Calculated properties

r²SCAN gives a carbon dopant on an oxygen site complexed with the hydrogen interstitial in monoclinic hafnium(IV) oxide (P2₁/c, No. 14) (O site type: 4 × Hf at mean 2.20 Å, spin polarization 1 μB at q = 0 and 0 μB at q = -1, metastable minimum used for q = 0) (remark: one charge is never the lowest (negative U)) a mass-weighted displacement ΔQ between the charge states (0/-1) of 2.38 amu^½ Å and a largest displacement of an atom between the charge states (0/-1) of 0.20 Å.